Calculations on the dissociation of adsorbed O3 into adsorbed O2 and O on Cl-precovered Rh(111) (6.0 Cl atoms per nm²) (supercell area of 1.01 nm²) with optB88-vdW//rev-vdW-DF2 (remark: the same calculation in rev-vdW-DF2 missed its lab check on clean surfaces' barriers; the saddle has no imaginary mode on a rigid slab; the saddle is mainly another motion than the bond's breaking) yield an ETS − E(separately adsorbed products) of 2.18 eV and an ETS relative to the gas-phase reactant of -2.22 eV.
Calculations on *SiO → *O + *Si on Mo(110), Si precoverage 16.9 atoms/nm² (supercell area of 1.12 nm²) with rev-vdW-DF2 (remark: this method missed its lab check on clean surfaces' barriers; the surface itself rearranges; the layer rearranges into a higher form than its reference, and a lower one may exist; the barrier may be too high, as the path starts above the reactants' lowest state) yield an ETS − E(separately adsorbed products) of 0.80 eV.
With optB88-vdW//rev-vdW-DF2, we obtain for the reaction IrF2* + H* → IrF* + HF* on Ir(211) precovered with 3.7 N per nm² (supercell area of 1.09 nm²) (remark: the same calculation in rev-vdW-DF2 missed its lab check on clean surfaces' barriers) an ETS − E(separately adsorbed products) of 0.57 eV and an ETS(covered) − ETS(clean), both relative to the gas phase of 0.21 eV.
With optB88-vdW//rev-vdW-DF2, we obtain for the dissociation of NH2* into NH* and H* on the Si-terminated (112) surface of tetragonal MoSi2 precovered with 16.9 Si/nm² (supercell area of 1.24 nm²) (remark: the same calculation in rev-vdW-DF2 missed its lab check on clean surfaces' barriers; the surface itself rearranges; the layer rearranges into a lower form than its reference; the layer has a lower arrangement that the search missed) an ETS − E(separately adsorbed products) of 2.15 eV.
Calculations on the reaction Co(CH2CHCH2)(CO)3* → Co(CH2CHCH2)(CO)2* + CO* on Co/Si-terminated CoSi(100) precovered with 3.8 CO per nm² (1.56 nm² cell) with r2SCAN+rVV10//rev-vdW-DF2 (remark: the same calculation in rev-vdW-DF2 missed its lab check on clean surfaces' barriers; the energy of spin polarization is rev-vdW-DF2's; an adsorbed state may be short-lived; the barrier may be too high, as the path starts above the reactants' lowest state; an earlier saddle may be higher; the slab's lower magnetic state isn't used) yield an ETS − E(separately adsorbed products) of 2.56 eV.
Calculations on the elementary step AlH(CH3)2* → AlH(CH3)* + CH3* over the Al/Ni termination of NiAl(110) after deposition of 12.8 Al atoms per nm² (supercell area of 0.94 nm²) with optB88-vdW//rev-vdW-DF2 (remark: the same calculation in rev-vdW-DF2 missed its lab check on clean surfaces' barriers; an adsorbed state may be short-lived; the surface itself rearranges) yield an ETS − E(separately adsorbed products) of 0.21 eV.
Calculations on cleavage of NH2* into NH* and H* on Ru(0001) with 5.9 NH per nm² preadsorbed (supercell area of 1.02 nm²) with r2SCAN+rVV10//rev-vdW-DF2 (remark: the same calculation in rev-vdW-DF2 missed its lab check on clean surfaces' barriers; counts from the reactant's rearranged layer) yield an ETS − E(separately adsorbed products) of 1.25 eV and an ETS(covered) − ETS(clean), both relative to the gas phase of 0.50 eV.